Computed values

Bi8CuGa16S31 (space group #1) by r²SCAN (remark: the magnetic order is undecided) -> magnetization M 0.0 μB per atom
GaGeSe (space group R-3m) by r²SCAN+rVV10 -> magnetization M 0.0 μB per atom
RaAg2GeS4 (space group #121) by r²SCAN -> magnetization M 0.0 μB per atom
Cu2InAlSe4 (space group #82) by r²SCAN+rVV10 -> magnetization M 0.0 μB per atom
La7LuAg8O16 (space group #2) by r²SCANh -> magnetization M 0.0 μB per atom
CaPdSn (space group #62) by r²SCAN -> magnetization M 0.0 μB per atom
Er5Au2Bi (space group #140) by r²SCAN+rVV10 (remark: 4f moments left out) -> magnetization M 0.0 μB per atom
Hg4CdTe5 (space group P3m1) by r²SCAN+rVV10 -> magnetization M 0.0 μB per atom
Hf2RuOs (space group #225) by r²SCAN -> magnetization M 0.0 μB per atom
LaMgB3O7 (space group Cmme) by r²SCAN -> magnetization M 0.0 μB per atom
Ag8Hg3FeGe4O16 (space group #44) by r²SCAN (remark: the magnetic order is undecided) -> magnetization M 0.1 μB per atom
GdFe3Al9 (space group #12) by r²SCAN -> magnetization M 0.2 μB per atom
Mg8Hg3RuS12 (space group #1) by r²SCAN -> magnetization M 0.0 μB per atom
HgGa4Sb4Te (space group I-4) by r²SCAN+rVV10 -> magnetization M 0.0 μB per atom
Sr6ScGa(BO3)6 (space group #148) by HSE -> magnetization M 0.0 μB per atom
Mg2Cd3Se5 (space group #119) by r²SCAN+rVV10 -> magnetization M 0.0 μB per atom
CsYZnTe3 (space group #63) by r²SCAN -> magnetization M 0.0 μB per atom
SrAg2In (space group Pnma) by r²SCAN -> magnetization M 0.0 μB per atom
Cs12FeIr3F28 (space group #71) by r²SCAN (remark: the magnetic order is undecided) -> magnetization M 0.0 μB per atom
LuAl7C32N16H32Br24 (space group #5) by r²SCAN+D4 -> magnetization M 0.0 μB per atom
SrZrGe2O7 (space group #5) by r²SCAN -> magnetization M 0.0 μB per atom
Bi11In20WSe48 (space group P1) by r²SCAN+rVV10 -> magnetization M 0.0 μB per atom
La3GaSe6 (space group Cmc21) by HSEsol -> magnetization M 0.0 μB per atom
SrLaMgSbO6 (space group #4) by r²SCAN -> magnetization M 0.0 μB per atom